Calculated properties

hexagonal SnCuGd in P6₃mc
functional: r2SCAN meta-GGA
density: 8.55 g/cm³
energy above competing phases: 5 meV/atom
cohesive energy: 4.34 eV/atom
states at Fermi level: 0.11 per eV per atom

tetragonal Ti₃Te₂ in I4/mmm
functional: r2SCAN+D4
density: 5.93 g/cm³
energy above competing phases: 78 meV/atom
states at Fermi level: 0.67 per eV per atom